First-principles data

In3YN4 (Pm-3m, cubic), same cell size and shape as ScIn3N4 | DFT (r2SCAN) | calculated bandgap 0.5 eV
BiMn2Na3O6 (C2/m, monoclinic), at a pressure of 10 GPa | PBEsol+U | max. atomic spin moment ms 3.632 μ_B
Ge2HfSiO8 (Pmmm, orthorhombic), same cell size and shape as Ge2TiSiO8 | hybrid DFT (HSE06) | calculated minimum direct band gap 3.736 eV
Mn2Co3In (Cmmm) | optPBE-vdW (remark: doubtful: it includes the strain energy of another functional's geometry) | ΔEf 0.1 eV atom⁻¹
Sn6Ge5Si (P3m1, trigonal), biaxial ε∥ = -1.6%, (0001) plane | hybrid DFT (HSE06) | N(E) within ~0.4 eV of EF 0.128 states/eV per atom
Al3Ga5Te3Se5 (P3m1, trigonal), at a pressure of 2 GPa | M06-SX | calculated minimum direct band gap 1.611 eV
IrNi (I41/amd) | hybrid DFT (HSE06) | compression modulus 311 GPa
TaRuCu4 (F-43m) | DFT (PBEsol) | compression modulus 226 GPa
OsLiP2O6 (R3m, rhombohedral) | DFT (PBEsol) | ρ 4.426 g/cm³ | mean nearest-neighbor separation 1.719 Å | length of lattice vector a 5.442 Å | cell length c 15.58 Å | average distance from the P site to its 6 nearest neighbors 2.333 Å
NbRuCoGa (F-43m), on the lattice of NbRuCoAl | DFT (PBEsol) | N(E) within ~0.2 eV of EF 0.575 states/eV per atom | average vF 2.581 10⁵ m/s | spin polarization near the Fermi level 69.95 % | Voigt–Reuss–Hill shear modulus 64.53 GPa | Young's modulus (Voigt–Reuss–Hill average) 177.1 GPa | elastic tensor component C11 272.1 GPa
hexagonal CdTe | DFT (r2SCAN) | CBM effective mass 0.09 m₀; vs experimental value: CdTe (phase not stated): electron mass 0.096 m_e (zone-centre band edge, estimated for 0 K)
Ag4Au (I4/m, tetragonal) | r2SCAN+SOC | volume 17 A^3/atom
FeCs2F6 (P-3m1, trigonal), ferromagnetic (0001) planes stacked antiferromagnetically | DFT (PBEsol) | volume 18 A^3/atom
alpha-cristobalite GeO2 (P41212, tetragonal), -2.4% strain along the [110] axis, no transverse cell relaxation | PBEsol+D3(BJ) | CBM effective mass 0.40 m₀
MgSr2O2I2 (C2/m, monoclinic), +2% biaxial strain parallel to (001), zero out-of-plane strain | hybrid DFT (HSE06) | mean nearest-neighbor separation 2.441 Å | shortest Mg nearest-neighbour distance 1.921 Å | longest Mg bond length in the first coordination shell 1.921 Å
Ga2CuTe4 (I-42m, tetragonal), initial symmetry I-42m | PET-OMAD-S (machine-learned potential) | ΔEf -0.2 eV atom⁻¹
PdWTa6 (I4/mmm, tetragonal) | r2SCAN+D3(BJ)-ATM | N(E) within ~0.2 eV of EF 0.539 states/eV per atom
GeSi7 (R-3m) | DFT (r2SCAN) | ΔEf 0.0 eV atom⁻¹
Al8Sb7As (Fmm2) | PET-OMAD-S+D3(BJ) (machine-learned potential) | elastic-constant Debye temperature TD 284.4 K
TaTl2RbSe4 (I-42m, tetragonal) | DD-r2SCANH | calculated minimum direct band gap 3.259 eV
NbSr2AlO6 (I4/mmm, tetragonal), ordering with P4/mmm symmetry, 100% of pairs unlike | DFT (PBEsol) | volume 12 A^3/atom
Co3Nb2Si Laves phase | DFT (r2SCAN) (remark: doubtful: two programs disagree under PBEsol) | N(E) within ~0.4 eV of EF 1.048 states/eV per atom
MgAs4O8 (P-1, triclinic) | DFT (PBEsol) (remark: doubtful: it relaxed to a cell whose proportions differ from the given one's by over 8%) | volume 14 A^3/atom
ZnHgMg2SeTe3 (Pmm2, orthorhombic) | DFT (PBEsol) | directionally averaged hole effective mass (harmonic mean) 0.233 m₀ | Voigt–Reuss–Hill shear modulus 14.77 GPa | Young's modulus (Voigt–Reuss–Hill average) 39.78 GPa | Poisson's ratio (Voigt–Reuss–Hill average) 0.346 | polycrystalline longitudinal sound velocity 3.454 km s⁻¹